Computed values

Crystal  Space group  Theory  Remark  Result
ordered NbW0.5Mo0.5Se4  Pmm2  r2SCAN+D3(BJ)  -  volume 21.2 Å³/atom
ordered Hf0.25Zr0.75O2  C222  MACE-MPA-0+D3(BJ) (machine-learned potential)  -  lowest optical phonon at the zone centre (negative if imaginary) 95.61 cm⁻¹
AuGaBi2  P3m1  PBEsol  doubtful  mean Fermi velocity 6.239 10⁵ m/s
Fe3CoNi  Fmm2  MEAM (force field)  -  lowest optical phonon at the zone centre (negative if imaginary) 67.30 cm⁻¹